Simulation summary

When hexagonal molybdenum(IV) telluride ((0001) in-plane biaxial strain of -3%) is calculated with DD-r2SCANH, the computed band gap Eg is 1.06 eV. Measurements on unstrained MoTe2 (2H, P63/mmc) find a band gap of 1.0 eV (indirect, bulk).

We ran PET-OMat-S (machine-learned potential) on Co1 H6 La1 [R-3m] ((0001)-plane biaxial strain: -1.5%, cell clamped out of plane) and found that its strain energy per atom is 2.197 meV/atom and its mean in-plane normal stress in the tension-positive convention is -2.828 GPa.

We ran PET-OMAD-S (machine-learned potential) on As1 Ga2 In2 Sb3 [P4mm] and found that its polycrystalline shear modulus in the Voigt-Reuss-Hill approximation is 15.79 GPa, its Hill-averaged Young's modulus is 42.44 GPa, its highest zone-center phonon frequency of the computed cell is 179.3 cm^-1, its Poisson's ratio (Hill) is 0.344, its polycrystalline longitudinal sound velocity is 3.103 km/s and its polycrystalline transverse sound velocity is 1.513 km/s.

When BaCO3 [R32] is calculated with DD-PBE0, the computed band gap Eg is 7.93 eV.